{"formula": "bare W(110)", "case": "reaction MoO2Br2 → MoO2Br2* (between the inhibitors) at a full inhibitor layer of butanethiol (bound by BuSH → C4H9S* + ½ H2; 6.1 per nm²), less one molecule per cell,, 1.48 nm² cell", "xc": "optB88-vdW//r²SCAN+rVV10", "remark": "not checked against measurements; other bonds change too; the inhibitors move aside, over an unknown barrier; the reference layer relaxed to a lower form", "reaction energy from the separated reactants to the adsorbed products [eV]": -3.48}
{"formula": "clean a-HfO₂ surface", "case": "reaction Ru(dmbd)(CO)3 → RuC9H10O3* (in which its C bonds to the surface's O; Ru(dmbd)(CO)3 = tricarbonyl(2,3-dimethylbutadiene)ruthenium), in-plane cell area 1.19 nm², pressure of the gas 10 Pa", "xc": "transition-state theory on optB88-vdW//r²SCAN+rVV10", "remark": "r2SCAN+rVV10 missed its lab check on sticking probabilities; one patch of a glass that a learned potential made", "kB T² d ln k/dT for the reaction from the adsorbed state at 250 °C [eV]": 0.56, "log10[k(250 °C)/s⁻¹] for the adsorbed precursor state reacting": 6.3, "log10 of the rate constant of the reverse reaction in s⁻¹ at 250 °C": 7.5, "log10 of the forward turnover frequency in s⁻¹ at 250 °C, neglecting the reverse reaction": 3.2}
{"formula": "methylated amorphous SiO2 (a model of SiOCH), with 2.8 Si-CH3 and 1.4 OH per nm², carrying the product of O-H* + Mo(C6H6)2 → O-Mo(C6H6)(C6H6·H)*", "case": "reaction Mo(C6H6)(C6H6·H)* + H2 → MoH(C6H6)* + C6H6·H2, surface cell area 1.45 nm²", "xc": "HSE06-D3(BJ)//r²SCAN+rVV10", "remark": "not checked against measurements; one patch of a glass that a learned potential made; the slab may have a lower form", "reaction energy from the separated reactants to the adsorbed products [eV]": -0.05, "reaction energy from the separated reactants to the separated products [eV]": 0.97, "net reaction energy with reactants and products at infinite separation and the surface annealed [eV]": 0.86, "product desorption energy [eV]": 1.02}
{"formula": "bare Ru(0001)", "case": "reaction Ru(EtCp)2 → C14H17Ru* + H* (by C-H scission; Ru(EtCp)2 = bis(ethylcyclopentadienyl)ruthenium) at a full inhibitor layer of pinacolborane (bound by HBpin → BC6H12O2* + ½ H2; 2.5 per nm²), 1.57 nm² cell", "xc": "r²SCAN+rVV10", "remark": "not checked against measurements", "apparent barrier (transition state vs. separated reactants) [eV]": 1.18, "activation energy Ea referenced to the adsorbed state [eV]": 1.83, "change in transition-state energy due to the inhibitor (inhibited − uninhibited, most favorable site on each) [eV]": 3.47, "reaction energy from the separated reactants to the adsorbed products [eV]": 0.43}
{"formula": "bare TiN(100)", "case": "reaction [C4H9S]* + GaMe3 → Me* + [C4H9S]GaMe2 (GaMe3 = trimethylgallium) at a full inhibitor layer of butanethiol (bound by BuSH → C4H9S* + ½ H2; 5.6 per nm²), 1.78 nm² cell, gas at 10 Pa", "xc": "transition-state theory on rev-vdW-DF2//r²SCAN+rVV10", "remark": "not checked against measurements; from a constrained structure, not a true saddle; its electronic state is in doubt; the products lie above the transition state; the reference layer relaxed to a lower form; the top may be a constrained point on the way into the layer; with estimated vibrations", "log10[k(250 °C)/s⁻¹] for the adsorbed precursor state reacting": -9.4}
{"formula": "bare (111) face of copper", "case": "reaction Ru(EtCp)2 → C14H17Ru* + H* (by C-H scission; Ru(EtCp)2 = bis(ethylcyclopentadienyl)ruthenium) at a full inhibitor layer of p-toluidine (bound by toluidine → C7H8N* + ½ H2; 4.0 per nm²), surface cell area 1.48 nm²", "xc": "r²SCAN+rVV10", "transition-state C–H distance (reacting atoms) [Å]": 1.84, "transition-state H–Cu distance (reacting atoms) [Å]": 1.61, "transition-state C–Cu distance (reacting atoms) [Å]": 2.23}